| crystal | symmetry | system | functional | result |
|---|---|---|---|---|
| double perovskite Sr₂CaWO₆ | P2₁/c | Li at the Sr position, Δμ at the growth limit of lowest defect ΔHf | r²SCAN with HSE06 band edges | formation energy in the +1 charge state with the Fermi level at the valence band maximum 1.39 eV; formation energy in the 0 charge state with the Fermi level at the valence band maximum 1.95 eV; formation energy in the -1 charge state with the Fermi level at the valence band maximum 3.27 eV |
| HfO₂ | Pca2₁ | defect pair of an O vacancy and an O vacancy | HSE | Eb (V(O)²⁺ + V(O)²⁺ ⇌ (V(O)–V(O))⁴⁺, positive = bound) -0.15 eV; Eb (V(O)¹⁺ + V(O)¹⁺ ⇌ (V(O)–V(O))²⁺, positive = bound) -0.03 eV; Eb (V(O)⁰ + V(O)¹⁺ ⇌ (V(O)–V(O))¹⁺, positive = bound) 0.12 eV; Eb (V(O)⁰ + V(O)⁰ ⇌ (V(O)–V(O))⁰, positive = bound) 0.07 eV; Eb (V(O)¹⁻ + V(O)¹⁻ ⇌ (V(O)–V(O))²⁻, positive = bound) 0.38 eV; Eb (V(O)²⁻ + V(O)²⁻ ⇌ (V(O)–V(O))⁴⁻, positive = bound) 0.59 eV |